Compound & Space group & Method & Calculated mBJ band gap indirectness (E$_{dir}$ − E$_g$) [eV] \\
\hline
Li$_2$Sn$_3$O$_7$ & C2/m & mBJ & 0.03 \\
RbKS & P-43m & mBJ & 0.00 \\
Ag2Se & Pbcm & mBJ & 0.33 \\
MoSCl & P-1 & mBJ & 0.41 \\
PbFCl-type strontium chloride fluoride & - & mBJ & 0.00 \\
Cs$_6$Tl$_2$Pb$_3$Sn$_4$ & P1 & mBJ & 0.08 \\
Cs$_4$PbSn$_3$ & Cc & mBJ & 0.04 \\
rutile platinic oxide & P4$_2$/mnm & mBJ & 0.00 \\
BiI & P21/m & mBJ & 0.00 \\
ZrPdSn & F-43m & mBJ & 0.53 \\
monoclinic nickel diphosphide & C2/c & mBJ & 0.06 \\
LiRhSe2 & P-3m1 & mBJ & 0.19 \\
Tl$_2$Hg$_3$Te$_4$ & C2/c & mBJ & 0.00 \\
Rb$_2$NiP$_2$ & Cmcm & mBJ & 0.11 \\
Tl3BiTe3 & R3c & mBJ & 0.19 \\
B1 silver monobromide & - & mBJ & 1.9 \\
KSn$_2$I$_5$ & I4/mcm & mBJ & 0.07 \\
Rb$_5$Sc$_3$Sb$_2$Se$_{10}$ & C2/m & mBJ & 0.00 \\